{"formula": "PdIn2", "sg": "Fm-3m", "xc": "DFT-PBEsol", "compression modulus [GPa]": 91}
{"formula": "Ni4IrPdGe2", "sg": "P-4m2", "xc": "SevenNet-l3i5 (machine-learned potential)", "compression modulus [GPa]": 178}
{"formula": "FeP2S4", "sg": "C2/m", "xc": "DFT-PBEsol", "compression modulus [GPa]": 47}
{"formula": "In₄AgNi₂", "sg": "#166", "xc": "MACE-MPA-0 (machine-learned potential)", "compression modulus [GPa]": 62}
{"formula": "PtMoNb₂", "sg": "#123", "xc": "PET-MAD-S 1.6 (machine-learned potential)", "compression modulus [GPa]": 186}
{"formula": "Sc₂Mg₂O₅", "sg": "#194", "xc": "MACE-MPA-0 (machine-learned potential)", "compression modulus [GPa]": 129}
{"formula": "InScSe₃", "sg": "#160", "xc": "PET-OMAD-S+D3(BJ) (machine-learned potential)", "compression modulus [GPa]": 47}
{"formula": "NbMo", "sg": "C2/m", "xc": "DFT-PBEsol", "compression modulus [GPa]": 230}